1. Ni3Rh2 in Immm, (100) plane strained biaxially by -1%: HSE06 net magnetization 1.07 μB/atom
2. CrS in P63/mmc: BLYP (remark: not the ground state) net magnetization 1.83 μB/atom
3. MoLiCl6 in R-3: vdW-DF net magnetization 0.12 μB/atom
4. TiBa2LiO6 in Fm-3m: r²SCAN+rVV10 (remark: doubtful: a missing or small moment may come from starting with too little spin, or none) net magnetization 0.00 μB/atom
5. ordered GdInSe2.5S0.5 in Cm: rev-vdW-DF2+U net magnetization 1.40 μB/atom
6. Ba2NiSeO6 in Fm-3m: HSE06 (remark: not the ground state) net magnetization 0.20 μB/atom
7. AgCo2Y in P4/mmm: LDA net magnetization 0.39 μB/atom
8. VRuIrGa in F-43m: LDA net magnetization 0.20 μB/atom
9. MoNbSeTe3 in P3m1, (0001) plane strained biaxially by -1.5%: r²SCAN net magnetization 0.14 μB/atom
10. Mn7Ir in I4/mmm: AM05 net magnetization 2.53 μB/atom
11. CrWPt10 in I4/mmm: PBEsol (remark: doubtful) net magnetization 0.09 μB/atom
12. Mn5Fe3N2 in I4/mmm: HSE06 net magnetization 2.73 μB/atom
13. TbFe2B2 in I4/mmm: r²SCAN (remark: doubtful: it relaxed to a cell whose proportions differ from the given one's by over 8%) net magnetization 1.88 μB/atom
14. PtGdZnGe2 in I-4m2: PBEsol net magnetization 1.39 μB/atom
15. Fe3Mn in Pm-3m: r²SCAN+rVV10 net magnetization 3.03 μB/atom
16. ZnMn3C in Pm-3m: LDA net magnetization 0.81 μB/atom [measured: saturation moment per atom = 0.942 μB (cubic perovskite, ferromagnetic cubic phase, extrapolated from 231 K)]
17. IrMn3Hf2 in R-3m, (11-20) plane strained biaxially by -2%: r²SCAN (remark: not the ground state) net magnetization 1.23 μB/atom
18. Ti2Nb2CN3 in Pm, same cell size and shape as Nb2W2CN3: r²SCAN+D3(BJ)-ATM net magnetization 0.26 μB/atom
19. Co2TbB2 in I4/mmm: PBEsol (remark: not the ground state) net magnetization 1.21 μB/atom
20. Nd3SiN in Pm-3m: HISS (remark: doubtful: the cells may be in different spin or electronic states, so their differences needn't come from the stated change) net magnetization 2.03 μB/atom
21. SbCrO3 in R3c: r²SCAN net magnetization 0.00 μB/atom
22. In3NiCo2 in P4/mmm: AM05 net magnetization 0.19 μB/atom
23. NiIrSrBaO6 in F-43m: LDA (remark: doubtful: the cell isn't fully relaxed) net magnetization 0.00 μB/atom
24. Cu2Sb-type AlMnGe, uniaxial strain ε = -2% along [001]: PBEsol+SOC net magnetization 0.67 μB/atom [measured: unstrained AlMnGe (Cu2Sb type, P4/nmm): saturation moment per atom = 0.567 μB]